Calculated properties

formula & functional & remark & result \\
\hline
Ti/Cu(100) (single adatom, 3% biaxial tensile strain) & PBEsol & not checked against measurements & E_d (hopping, easiest direction) 0.575 eV; E_a for exchange with a surface atom 0.396 eV \\
single Mo atom adsorbed on Al(111) at a biaxial strain of −3% & r2SCAN+rVV10 & not checked against measurements; the adatom is metastable, as it's lower once it enters or rearranges the surface; functionals disagree on its spin & E_d (hopping, easiest direction) 0.259 eV; E_a for exchange with a surface atom 0.793 eV \\
isolated Ru adatom on two pseudomorphic Mo layers grown on Ru(0001) & PBEsol & not checked against measurements; the search for paths was incomplete; a lower route may have been missed; the adatom is partly embedded, or the surface buckles under it; the added element's arrangement is assumed & E_d (hopping, easiest direction) 0.362 eV; adatom migration barrier for hopping in the second most favourable direction 0.364 eV \\
a single Au adatom on monolayer WS2 under 3% of biaxial tension & PBEsol & the same calculation in r2SCAN+rVV10 missed its lab check on barriers & E_d (hopping, easiest direction) 0.011 eV \\
single Na adatom on Si(100)-(2×1), with one OH and one H on each dimer, and every OH on the same side of the row & r2SCAN+rVV10 & this method missed its lab check on barriers; may depend on the cell and k-mesh & E_d (hopping, easiest direction) 0.412 eV; adatom migration barrier for hopping in the second most favourable direction 0.902 eV \\
Sn monomer on Mo(211) & r2SCAN+rVV10 & this method missed its lab check on barriers; the slab's magnetism may be an artefact & E_d (hopping, easiest direction) 0.399 eV; adatom migration barrier for hopping in the second most favourable direction 1.696 eV; E_a for exchange with a surface atom 1.743 eV \\
isolated Na atom on the clean (101) surface of anatase-phase TiO2 & rev-vdW-DF2 & the same calculation in r2SCAN+rVV10 missed its lab check on barriers & E_d (hopping, easiest direction) 0.525 eV; adatom migration barrier for hopping in the second most favourable direction 0.928 eV \\
isolated C atom adsorbed on the basal plane of single-layer 1T-PtSe2 & r2SCAN+rVV10 & this method missed its lab check on barriers; the adatom is metastable, as it's lower once it enters or rearranges the surface; it may sink or react before it hops; assumes that the spin changes freely along the path & E_d (hopping, easiest direction) 1.678 eV \\
Mo/Ag(111) (single adatom, 1.5% biaxial tensile strain) & RPBE & not checked against measurements & E_d (hopping, easiest direction) 0.028 eV \\
Mg monomer on Pt(100) & RPBE & the same calculation in r2SCAN+rVV10 missed its lab check on barriers & E_d (hopping, easiest direction) 0.732 eV; E_a for exchange with a surface atom 0.749 eV \\
Au monomer on Ir(110) & PBEsol & the same calculation in r2SCAN+rVV10 missed its lab check on barriers & E_d (hopping, easiest direction) 0.599 eV; adatom migration barrier for hopping in the second most favourable direction 1.034 eV; E_a for exchange with a surface atom 1.384 eV \\
Co monomer on Nb(100) & r2SCAN+rVV10 & this method missed its lab check on barriers & E_d (hopping, easiest direction) 0.959 eV; E_a for exchange with a surface atom 1.390 eV \\
individual palladium atom on a bare (0001)-oriented alpha-Al2O3 substrate & PBEsol & the same calculation in r2SCAN+rVV10 missed its lab check on barriers & E_d (hopping, easiest direction) 0.290 eV \\
lone Al ad-atom directly on GaAs(110), with no layer in between & r2SCAN+rVV10 & this method missed its lab check on barriers & E_d (hopping, easiest direction) 0.216 eV; adatom migration barrier for hopping in the second most favourable direction 0.721 eV \\
a single B adatom on bare TiC(100) & rev-vdW-DF2 & the same calculation in r2SCAN+rVV10 missed its lab check on barriers & E_d (hopping, easiest direction) 1.432 eV \\
single Mg atom adsorbed on monolayer WSe2 & r2SCAN+rVV10 & this method missed its lab check on barriers & E_d (hopping, easiest direction) 0.037 eV \\
Ta/W(110) (single adatom, 3% biaxial tensile strain) & RPBE & not checked against measurements & E_d (hopping, easiest direction) 0.771 eV \\
lone Sb ad-atom directly on TaC(100), with no layer in between & r2SCAN+rVV10 & this method missed its lab check on barriers & E_d (hopping, easiest direction) 0.974 eV \\
Cl monomer on Hf(0001) & RPBE & the same calculation in r2SCAN+rVV10 missed its lab check on barriers; the program warned about an electronic state; the slab's magnetism may be an artefact & E_d (hopping, easiest direction) 0.192 eV \\
isolated Re atom adsorbed on the basal plane of single-layer 1T-ZrS2 & r2SCAN+rVV10 & this method missed its lab check on barriers & E_d (hopping, easiest direction) 0.786 eV \\
Zn monomer on Pd(111) & PBEsol & the same calculation in r2SCAN+rVV10 missed its lab check on barriers & E_d (hopping, easiest direction) 0.129 eV \\
Co adatom on N-covered Co(0001) (θ = 0.25 ML) & RPBE & not checked against measurements; the added element's arrangement is assumed & E_d (hopping, easiest direction) 0.664 eV \\
a single Ti adatom on Ta(100) & PBEsol & the same calculation in r2SCAN+rVV10 missed its lab check on barriers & E_d (hopping, easiest direction) 0.496 eV \\
a single Nb adatom on Rh(100) & r2SCAN+rVV10 & this method missed its lab check on barriers; the adatom is metastable, as it's lower once it enters or rearranges the surface; the program warned about an electronic state & E_d (hopping, easiest direction) 1.079 eV; E_a for exchange with a surface atom 1.164 eV \\